{"formula": "V_O–Cl complex near the a-SiO2/β-Ga2O3(-201) interface", "case": "depth 1.0 Å in β-Ga2O3 (from interface 1)", "xc": "r2SCAN", "remark": "one site in one model; not checked against measurements", "binding energy of Cl relative to a free Cl atom (positive if bound), charge state +1 before and after binding [eV]": 4.33, "binding energy (positive if bound) relative to a free Cl atom (Fermi level at the VBM of β-Ga2O3) [eV]": 1.31, "binding energy (positive if bound) relative to a free Cl atom (Fermi level at mid-gap of β-Ga2O3) [eV]": 2.82, "binding energy (positive if bound) relative to a free Cl atom (Fermi level at the CBM of β-Ga2O3) [eV]": 3.86}
{"formula": "amorphous indium gallium zinc oxide with an atomic ratio of In:Ga:Zn = 10:1:1", "case": "O atom (bonded to 4 In; to 3 In without the defect; 3.80 Å from the defect) at an O vacancy with one H 2.1 Å away (charge -1; as H on metal; the missing O was bonded to 3 In and 1 Zn; the metals nearest to the vacant site are In at 1.6 Å, In at 1.8 Å, Zn at 2.4 Å, In at 2.8 Å and In at 3.5 Å)", "xc": "r2SCAN", "remark": "such values missed their lab check; a learned potential made the glass; it may ionize in a larger cell; metals trap two of the electrons, and in HSE06 such forms are almost never as stable as charge +1", "¹⁷O quadrupolar coupling constant C_Q [MHz]": 2.71, "EFG asymmetry parameter η": 0.80}